{"compound": "wurtzite aluminum nitride", "space_group": "P6_3mc, hexagonal", "system": "Tc replacing Al (Tc_Al), charge -1, spin 5/2, about C3v symmetry, nucleus: Al with 4 N at 1.85 to 1.90 Å, 3.07 Å from the atom with the most spin, mean of 3 alike", "method": "r2SCAN on HSE06 geometries", "remark": "the isotropic part lacks core polarization", "a_iso(²⁷Al) [MHz]": 2.65, "axial part b of the aluminum-27 hyperfine interaction (A∥ = A_iso + 2b) [MHz]": 0.43}
{"compound": "alpha-Al2O3", "space_group": "R-3c", "system": "interstitial Rh, charge +1, spin 1, about S6 symmetry, nucleus: Al with 6 O at 1.82 to 2.09 Å and 1 Rh at 2.24 Å, 2.24 Å from the atom with the most spin, mean of 2 alike", "method": "PBEsol on HSE06 geometries", "remark": "the isotropic part lacks core polarization", "a_iso(²⁷Al) [MHz]": -13.5, "axial part b of the aluminum-27 hyperfine interaction (A∥ = A_iso + 2b) [MHz]": 0.79}